initial complex formed between HfCl4 and CH3SH in the gas phase before protolytic cleavage to Hf(CH3S)Cl3 and HCl, spin singlet by PBE0-D3(BJ)//ωB97X-D3(BJ) (remark: not checked against measurements) → 298 K enthalpy referenced to the isolated reactants -59.5 kJ/mol
manganese substituted on a Ti site at the CSL interface between C54-type TiSi2(001) and Si-terminated 3C-SiC(111), substituting on the most open Ti site, one solute atom per 0.59 nm², matched at 3:7 surface cells, rotated by 10.7°, SiC strained by 1.6% and 1%, with a the shortest axis and c the longest by r2SCAN (remark: not checked against measurements; an idealized interface, with no sites tried inside the SiC) → segregation energy from substitutional solution in the TiSi2 bulk (negative when the solute is bound) 0.40 eV
gaseous CoI, name: cobalt monoiodide by binary-encounter-Bethe (BEB) theory on G0W0 levels//ωB97X-D3(BJ) (remark: not checked against measurements) → total electron-impact ionization cross section Q_ion(70 eV) 9.11 Å², total electron-impact ionization cross section Q_ion(100 eV) 9.03 Å², total electron-impact ionization cross section Q_ion(200 eV) 7.64 Å², total electron-impact ionization cross section Q_ion(500 eV) 4.86 Å², total electron-impact ionization cross section Q_ion(1000 eV) 3.06 Å²
hexagonal La2O3(0001), initially bare, with 5.8 O per nm² each replaced by 2 Br, reaction O(surface) + 2 HBr(g) → 2 Br(surface) + H2O(g), 1.20 nm² surface cell by HSE06//r2SCAN+rVV10 (remark: not checked against measurements; a rebuilt layer, which a real surface needn't reach) → mean reaction energy between zero coverage and this coverage -2.97 eV, interval-averaged reaction energy (coverage from 3.3/nm² to the current coverage) -2.88 eV
bare Ta(110), ordered monolayer of the alcohol C18H38O (R-OH → RO* + ½ H2, R = octadecyl), 5.21 molecules per nm², 2 per cell by BEEF-vdW on rev-vdW-DF2 geometries (remark: this kind of calculation missed its lab check; such changes were mostly too negative) → work function change upon coating -2.50 eV
hexagonal GaN, complex formed by substitutional Ca on the Ga site and substitutional Ca on the Ga site, lowest formation energy configuration for each q by DD-r2SCAN (remark: the pair may not be bound; not checked against measurements) → minimum eigenvalue of the elastic dipole tensor P(q = -2), electron chemical potential at the VBM (positive for a defect that expands the host) 25.6 eV, elastic dipole tensor, middle principal component, q = -2, E_F at VBM, positive if the defect expands the lattice 31.5 eV, largest principal value of the elastic dipole tensor in charge state -2 with the Fermi level at the VBM (positive for lattice expansion) 31.6 eV
non-crystalline SiO2 bearing 4.1 surface OH groups per nm², reaction O-H* + O-Pd(acac)* → (O)2Pd* + Hacac (later ligand exchange; following O-H* + Pd(acac)2 → O-Pd(acac)* + Hacac; the grafted Pd is bonded to one O and one OH of the surface), 1.45 nm² supercell by HSE06-D3(BJ)//r2SCAN+rVV10 (remark: r2SCAN+rVV10 missed its lab check on barriers; may be largely strain; one patch of a glass that a learned potential made) → E_a from the initial state of the path 1.05 eV, transition-state energy relative to the adsorbed products 0.16 eV
antipolar Pbca phase of Hf0.5Zr0.5O2, polar-phase (011) in-plane lattice, ε_∥ = -2%, this phase in its lowest-energy epitaxial orientation, single quasirandom Hf16Zr16O64 supercell by PBEsol (remark: not checked against measurements) → shortest cell edge in the pseudocubic setting 5.014 Å, intermediate pseudocubic lattice parameter 5.050 Å, largest of the three pseudocubic cell lengths 5.137 Å
pristine β-Si3N4(10-10), etch step CH2F2(g) → CH2F (on 1 N) + F (on 1 Si), with the surface's N-Si parted (CH2F2 breaking its C-F bond), 1.32 nm² surface cell by transition-state theory on HSE06-D3(BJ)//r2SCAN+rVV10 (remark: not checked against measurements) → common logarithm of the barrier-crossing rate coefficient in s⁻¹ from the beginning of the reaction path at 25 °C 11.4, common logarithm of the barrier-crossing rate coefficient in s⁻¹ from the beginning of the reaction path at 250 °C 11.8, common logarithm of the barrier-crossing rate coefficient in s⁻¹ from the beginning of the reaction path at 600 °C 12.0
a 5-atom Zn cluster on Cu(111), lowest flat-lying form by r2SCAN+rVV10 → minimum Zn-Zn interatomic distance in the cluster 2.57 Å, shortest adsorbate–Cu(surface) distance 2.41 Å, q_B(cluster) 0.54 e, sum of the Hirshfeld spin moments of the cluster atoms 0.0 μB, adhesion energy from a single-point free-cluster reference at the supported geometry (positive if bound) 7.30 eV
α-Al2O3(0001) slab with a fluorinated surface holding 10.2 F per nm², top Al atom (originally bonded to 3 F and 3 O) carrying 1 HCOO (the surface has 1 F fewer), 1.37 nm² cell of a rebuilt version of the surface by r2SCAN+rVV10 (remark: the surface has many rebuilt forms, and lower ones may exist) → displacement of the Al atom away from the surface 0.07 Å
the gas-phase oxidative addition RuH2(PF3)3 + Si2H6 → RuH2(SiH3)2(PF3)3 by ωB97X-D3(BJ) (remark: an atom bridges the metal and another atom in the product; the path may end in a higher isomer of the product) → S(products) − S(reactants) at 298 K and 1 bar -186.7 J/(mol K), zero-point energy difference (products minus reactants) 11.2 kJ/mol
the aqueous cleavage of the Mo-N bond of MoO2(OH)-NHMoO2OH (a cluster model of the oxidised surface of a nitride of Mo) by F⁻, 3 further explicit waters, etchant at 1 mol/L, a path on which the metal first binds the new group by ωB97M-V/SMD//B3LYP-D4 (remark: this method missed its lab check; includes the metal's uptake of water; the metal may hold too few waters; forms with a further bridge, which can be much lower, were left out) → ΔG(separated reactants → reactant complex) at 25 °C -16.9 kJ/mol, G_rel of the Mo–F bond-forming, H-transfer transition state TS1 (25 °C, zero at separated reactants) -16.7 kJ/mol, Gibbs energy with respect to the infinitely separated reactants of the intermediate with the bond intact and a new group other than water coordinated to the metal at 25 °C -50.3 kJ/mol, Gibbs free energy of TS2 (Mo–N bond cleavage) relative to the separated reactants at 25 °C -23.3 kJ/mol, Gibbs energy ΔG of the post-reactive complex relative to the reactants at infinite separation (25 °C) -88.0 kJ/mol
Si–Si bond rupture in aqueous medium with HF as the etching species (silicon represented by the cluster SiF3–SiH2SiH3), extra explicit waters: 3, etchant: 1 M, mechanism: associative by PBE0-D3(BJ)/SMD//B3LYP-D4 (remark: this method missed its lab check) → ΔG(separated reactants → reactant complex) at 25 °C 23.4 kJ/mol, relative Gibbs free energy of TS1 (Si-F bond forming and 2 H transfers, 25 °C, separated reactants set to zero) 26.7 kJ/mol, free energy ΔG of the reaction intermediate referenced to infinitely separated reactants (adduct, 25 °C) 4.8 kJ/mol, G_rel(TS2) for Si-Si scission and H transfer (T = 25 °C, isolated reactants = 0) 94.8 kJ/mol, Gibbs energy ΔG of the post-reactive complex relative to the reactants at infinite separation (25 °C) -71.9 kJ/mol
Nb4N3 in I4/mmm, dissolved Pd, rich limits set by the pure elements or spontaneous vacancies, ignoring other compounds by optB86b-vdW on r2SCAN geometries (remark: not checked against measurements) → equilibrium interstitial diffusion activation energy Q in the Nb-rich limit, measured from its lowest-energy site 4.45 eV, equilibrium interstitial diffusion activation energy Q in the N-rich limit, measured from its lowest-energy site 6.46 eV
amorphous In-Ga-Zn oxide (In:Ga:Zn = 2:1:3), Zn atom (bonded to 4 O; 2.98 Å from the defect) at an O vacancy with one H 2.2 Å away (charge -1; as H on metal; the missing O was bonded to 1 Ga and 2 Zn; the metals nearest to the vacant site are In at 1.6 Å, In at 1.8 Å, Ga at 2.5 Å, Zn at 2.6 Å and Zn at 3.2 Å) by r2SCAN (remark: such values missed their lab check; a learned potential made the glass; the structure isn't a minimum in HSE06; metals trap two of the electrons, and in HSE06 such forms are almost never as stable as charge +1; includes a lasting rearrangement of the glass) → nuclear quadrupole coupling constant C_Q of ⁶⁷Zn 23.4 MHz, η (EFG) 0.14
F on O's site in amorphous InGaZnO4 (cooled at 3 K/ps), at an O site originally bonded to Ga at 1.82 Å, Zn at 1.91 Å, In at 2.07 Å by HSE06 (remark: a learned potential made the glass; not checked against measurements; one site in one model) → Fermi level, counted upwards from the conduction band minimum, at which the ion takes two electrons and parts into a neutral O vacancy and a distant ion (charge +1) 0.56 eV
Mo in Im-3m, #229, (100) cleavage through a layer of substitutional Ti on Mo sites, Ti coverage 2.52 atoms nm⁻² or 1 per 4 primitive 1×1 cells, no net cell charge, cleavage through a 1.58 Å interlayer gap by r2SCAN+rVV10 on r2SCAN geometries (remark: not checked against measurements; r2SCAN probably overstates the clean faces' magnetism) → relaxed work of separation W_sep (both surfaces combined) 7.44 J/m²
cubic BAs, complex formed by a H interstitial and As on the B site, charge 0, C3v symmetry, local vibrational mode: the 2nd highest of 2, a bend or wag of H across its bond to As, 2-fold degenerate by r2SCAN → fractional contribution of the defect's hydrogen atom to the kinetic energy of the mode 0.99
H interstitial in amorphous In-Ga-Zn-O (In:Ga:Zn = 1:2:1), realization no. 2 of the 171-atom cell by HSE06 (relaxed in HSE06) + transition-state theory with r2SCAN prefactors (remark: a learned potential made the glass; the activation energy is too high, to judge by measurements) → activation energy for defect diffusion (charge +1, 100–400 °C) 1.24 eV, log₁₀(D₀ / cm² s⁻¹) for charge state +1, 100–400 °C -2.3
rutile SnO2, complex formed by substitutional Sb on the Sn site and substitutional Ga on the Sn site, lowest formation energy configuration for each q by HSEsol (remark: the supercell may bias an open shell's anisotropy; not checked against measurements) → formation energy shift per percent of tensile biaxial (001) strain, q = +1, at E_F = E_V 82 meV/%, formation energy strain slope, uniaxial tension ∥ [100], q = +1, E_F − E_VBM = 0 16 meV/%
amorphous Ga-Zn mixed oxide with a molar Ga-to-Zn ratio of 5:1, O atom (bonded to 3 Ga; 3.32 Å from the defect) at interstitial H (charge -1; as a hydroxyl; nearest metals Ga at 2.2 Å, Zn at 2.5 Å, Ga at 2.5 Å, Ga at 2.7 Å and Ga at 3.1 Å) by HSE06 on r2SCAN geometries (remark: such values missed their lab check; a learned potential made the glass; metals trap two of the electrons; includes a lasting rearrangement of the glass) → ¹⁷O quadrupolar coupling constant C_Q 5.85 MHz
a single Sb adatom at an A step (with a square microfacet) of Pd(111) by transition-state theory on r2SCAN+rVV10 with PBEsol's prefactor (remark: this method missed its lab check on barriers; the slab's magnetism may be an artefact; the prefactor is assumed, and may be tenfold off; only a scale, as the barrier is under 3 kT) → step-down rate per path via exchange with a step-edge atom at 250 °C 2.1e+11 s⁻¹, step-down rate per path via exchange with a step-edge atom at 400 °C 3.5e+11 s⁻¹
non-crystalline Ta2O5 carrying 4.7 OH per nm² of surface, Hf atom (bonded to 4 Cl, and to 2 O of the surface) of intact adsorbed HfCl4, surface coverage 0.79 nm⁻² by r2SCAN on r2SCAN+rVV10 geometries (remark: one small patch, and a learned potential made the glass; the surface is metastable, as it has a lower form) → ground-state q_Bader(Hf) 2.49 e, Bader atomic charge q(Hf) in the core-hole final state, hole charge counted 2.53 e, number of electrons gained by the adsorbate on core-hole formation from Bader analysis, which overestimates the charge transfer 0.31